First-principles data

r²SCAN+rVV10 gives (Ca, Si)-codoped w-GaN with Ca on 16.7% and Si on 16.7% of cation sites ((0001) film, biaxial strain ε = +2%, one quasi-random cation arrangement in a Ga₃₂Ca₈Si₈N₄₈ cell) (remark: not checked against measurements) a lattice constant a of 3.298 Å and a lattice constant c of 5.133 Å.
harmonic transition-state theory on RPBE//rev-vdW-DF2 predicts that the decomposition of surface-bound CH₃C(CH₃)C(CH₃)CH₃ to surface-bound CH₃C(CH₂)C(CH₃)CH₃ and hydrogen adatom on Ru(101̄5) has a log10 of the forward rate constant in s⁻¹ (200 °C) of 11.7, a log10 of the forward rate constant in s⁻¹ (300 °C) of 11.9, a log10 of the forward rate constant in s⁻¹ (400 °C) of 12.1, a log10 of the backward rate constant in s⁻¹ (300 °C, per site at unit coverages) of 6.9 and a log10 of the reaction probability per collision from the gas (300 °C) of -3.3.
r²SCAN+rVV10 predicts that a rocksalt (RS) Al₀.₆₇Sc₀.₃₃N supercell with 6.25 substitutional Zn atoms per 100 cation sites and 2.08 compensating vacancies per 100 N sites (cell and ions relaxed to zero stress, single Al₂₉Sc₁₆Zn₃N₄₇ SQS cell) (remark: not checked against measurements) has a lattice constant a of 4.232 Å.
HSE06 on r²SCAN geometries gives an In atom (bonded to 6 O; 3.87 Å from the defect) at interstitial H (charge -1; as H on metal; nearest metals Zn at 1.6 Å, In at 2.1 Å, Zn at 2.8 Å, In at 3.0 Å and Ga at 3.3 Å) in amorphous InGaZnO₄ (remark: such values missed their lab check, which had only other elements; a learned potential made the glass; usually not the lowest form at this charge) a quadrupole coupling C_Q of ¹¹⁵In of 302 MHz.
binary-encounter-Bethe (BEB) theory on Hartree-Fock orbitals with an ωB97M-V threshold predicts that gaseous InF(NH2)2 (name: diamidofluoroindium) (remark: not checked against measurements) has an electron-impact ionization rate coefficient (Maxwellian electrons, kT = 2 eV) of 1.7e-16 m³/s, an electron-impact ionization rate coefficient (Maxwellian electrons, kT = 3 eV) of 1.4e-15 m³/s, an electron-impact ionization rate coefficient (Maxwellian electrons, kT = 5 eV) of 9.8e-15 m³/s and an electron-impact ionization rate coefficient (Maxwellian electrons, kT = 10 eV) of 5.5e-14 m³/s.
r²SCAN-D4/SMD//B3LYP-D4 predicts that acid hydrolysis of the Si–O bond in the SiO₂ cluster model Si(OH)₃-OSi(OH)F₂ by aqueous H₃O⁺ (extra explicit waters: 3, etchant: 1 M, mechanism: associative) (remark: this method missed its lab check; in ωB97M-V/SMD it lies below a neighboring minimum, so is no barrier from that side; probably too high, as the hydronium must stay beside the bond) has a Gibbs energy of the first transition state relative to the separated reactants (Si-O forms, 25 °C) of 62.8 kJ/mol, a Gibbs energy of the second transition state relative to the separated reactants (H transfer, 25 °C) of 77.9 kJ/mol and a Gibbs energy of the third transition state relative to the separated reactants (Si-O breaks and H transfer, 25 °C) of 79.1 kJ/mol.
RPBE ΔSCF on r²SCAN+rVV10 geometries predicts that a surface Co atom (bonded to 9 Co, and to F of the adsorbate; 0.1 Å above the adsorbate-free surface's top heavy atom; one of 5 alike) beside the adsorbed product of the step MoF6 → MoF5* + F* on bare Co(0001) (coverage 1.19 per nm²) (remark: its lab check passed, but had no case like this; the product may have lower forms; about the mean of a spin-split line) has a core-level Co 2p3/2 binding-energy shift (relative to the substrate's own line) of -0.12 eV.
HSE06-D3(BJ)//r²SCAN+rVV10 predicts that (dimethylamino)trimethylsilane adsorbed on alpha-cristobalite SiO₂(101) with 4.9 surface Si-H sites/nm² (1.63 nm² supercell) (remark: not checked against measurements) has a molecular adsorption energy (negative if bound) of -0.52 eV.